M06-SX gives a substitutional Co impurity at the Mo site in CuMoO4-III (1 in 4) (remark: not the ground state; doubtful) a computed widest gap near the Fermi level of 2.002 eV, a computed gap between filled and empty levels of 2.002 eV, a net spin moment of the cell of 3 μB and a largest spin moment on one atom of 0.789 μB.
PBEsol+DMFT predicts that K2CuPbN6O12 (Fmmm) has a largest lasting moment of a d shell in the paramagnet of 0.758 μB and a largest instantaneous moment of a d shell of 0.907 μB.
MS-B86bl gives La2IrPt3Ga4 (C222) a density of states within about 0.4 eV of the Fermi level of 0.551 states/eV per atom.
DFT (PBEsol) gives intermetallic TaTiNb22 (C2/m) a density of states within about 0.4 eV of the Fermi level of 1.409 states/eV per atom, a shear modulus (Hill average) of 31.84 GPa, a Young's modulus (Hill average) of 90.21 GPa, a highest zone-centre vibration of the computed cell of 220.0 cm⁻¹, an energy of mixing from TiNb11 and TaNb11 in the Cmmm structure of -0.408 meV/atom and a Poisson's ratio (Hill average) of 0.417.
r²SCAN+rVV10 predicts that the (110) face of GaAlNAs (P2221) (3.6 Å film) has an electron affinity of 3.16 eV.
DFT (r2SCAN) predicts that Hf substituting for Ti in ZrTi2Pt9 (P4/mmm) (1 in 4) has a substitution energy of -0.87 eV.
DFT (r2SCAN) predicts that Nb substituting for Ni in B2 NiAl (Pm-3m) (1 in 16) (remark: doubtful) has a substitution energy of 2.48 eV.
hybrid DFT (HSE06) gives the (001) surface of GeSi5 (P2/c) (12.3 Å film, hydrogen-capped) a distance between the film's outermost nuclei other than H of 10.82 Å and a shortest distance between two atoms other than H of 2.336 Å.
hybrid DFT (HSE06) gives intermetallic Zr2AuAl2 (C2/m) a formation energy of -0.62 eV per atom.
DFT (PBEsol) gives the (110) face of rubidium lead oxide (Rb2PbO3) (Pnma) (7.9 Å film) a surface energy of 0.39 J/m².
hybrid DFT (HSE06) gives the (010) face of GaAlS2Se (Cm) (9.3 Å film) (remark: doubtful: the cells may differ in a second way, such as a distortion that only some of them made, so their differences needn't come from the stated change) an electron affinity of 3.50 eV.
LAK gives a neutral missing Se atom (next to 1 Sn and 2 Ti) in a sheet of zirconium titanium tin selenide (ZrTi2SnSe8) (24-atom cell, from the pure elements) (remark: doubtful: it includes the strain energy of another functional's geometry) a formation energy of 0.85 eV.